Simulation summary

Within PBEsol, TiMnRhGe (F$\bar{4}$3m) is found to have an E$_{f}$ of -0.62 eV per atom.

Within r2SCAN, the Sn$_{4}$GeTe$_{5}$ (100) surface (I4) (thickness t = 19.7 Å) is found to have a calculated minimum direct energy gap of 0.886 eV.

Rh$_{5}$Sn (C2/m) was studied in r2SCAN, where its DOS near E$_{F}$ (about ±0.2 eV) equals 1.286 states/eV per atom.

the Rh$_{2}$Sn$_{3}$ (11$\bar{2}$0) surface (P6$_{3}$/mmc) (thickness t = 8.3 Å) was studied in vdW-DF3-opt1, where its WF equals 4.66 eV.

the CaIn$_{2}$ (11$\bar{2}$0) surface (P6$_{3}$/mmc) (thickness t = 4.9 Å) was studied in r2SCAN, where its DOS near E$_{F}$ (about ±0.2 eV) equals 0.637 states/eV per atom.

A neutral I vacancy in CsICl6 (R-3m) (32-atom cell) was studied in r2SCAN (remark: doubtful: the cell's symmetry or starting geometry may have kept it from a lower structure), where its net μ$_{spin}$ per cell equals 5 μ_B and its maximum site-projected spin moment equals 0.754 μ_B.

Within r2SCAN+D3(BJ), a nanosheet of In$_{5}$Ga$_{3}$Te$_{2}$Se$_{6}$ (Cm) (2-layer slab) is found to have a calculated minimum direct energy gap of 1.539 eV.

Within r2SCAN, YFeIrSi$_{2}$ (I$\bar{4}$m2) is found to have a DOS near E$_{F}$ (about ±0.2 eV) of 0.407 states/eV per atom.

The (110) surface of ScMnRh2 (Fm-3m) (8.7 Å film) was studied in r2SCAN, where its net magnetic moment μ equals 1.20 μB per atom.

molybdenum diarsenide (P2$_{1}$) was studied in HSE06, where its calculated band-gap energy equals 0.00 eV. Measurements on MoAs2 (C2/m) find a band gap of 0 eV (a metal, no gap).

Within HSE06, a neutral tantalum-site vacancy (v$_{\mathrm{Ta}}$) (site 1 of 3) in VTaC$_{2}$ (P3) (36-atom supercell) is found to have a DOS near E$_{F}$ (about ±0.4 eV) of 0.326 states/eV per atom.

Within HSE06, the RuCuZn$_{2}$ (110) surface (Fm$\bar{3}$m) (thickness t = 6.2 Å) is found to have a WF of 4.74 eV.

Pb substituting for Sb in a sheet of GeSbTe3 (1 in 8) was studied in r2SCAN+SOC, where its WF equals 5.02 eV.

Within HISS, a slab cut parallel to the (100) plane of YAl$_{3}$O$_{6}$ (approximately 10 Å thick, indexed in the unit cell of the ordered structure) is found to have a calculated band-gap energy of 4.86 eV.

Au$_{12}$Ge (Im$\bar{3}$) was studied in r2SCAN+SOC, where its DOS near E$_{F}$ (about ±0.4 eV) equals 0.333 states/eV per atom.

Within SevenNet-l3i5 (machine-learned potential), the BaPd$_{2}$Al (100) surface (Pmmn) (thickness t = 4.3 Å) is found to have a surface formation energy of 0.68 J m-2.

Within HSE06, Pd$_{3}$Au$_{3}$Ag$_{3}$In$_{4}$Sn$_{2}$ (R3) is found to have a calculated band-gap energy of 0.00 eV.

the Sn$_{4}$PSe$_{3}$ (100) surface (I4/mmm) (thickness t = 8.7 Å) was studied in PBEsol, where its surface formation energy equals 0.32 J m-2.

The (110) surface of MnCo2Al (Fm-3m) (6.0 Å film) was studied in HSE06 (remark: doubtful), where its WF equals 4.51 eV.

the K$_{2}$PdS$_{2}$ (100) surface (Immm) (thickness t = 7.2 Å) was studied in HISS, where its valence band maximum below the vacuum level equals 3.22 eV.

Within r2SCAN, Ag substituting for Pt (4-fold site) in Y2Pt3PdGe4 (C222) (1 in 9) is found to have a DOS near E$_{F}$ (about ±0.4 eV) of 0.425 states/eV per atom.

A neutral B vacancy in TiMoB4 (P6/mmm) (24-atom cell, from the pure elements) was studied in r2SCAN+SOC, where its ΔE$_{f}$ equals 0.65 eV.

Within r2SCAN, Ge substituting for Bi in Sr3Bi2 (P-3m1) (1 in 12) is found to have a net μ$_{spin}$ per cell of 0.992 μ_B and a maximum site-projected spin moment of 0.399 μ_B.

Within r2SCAN, RuIr$_{2}$NiAl$_{4}$ (P4mm) is found to have a volume of 13.0 Å^3/atom.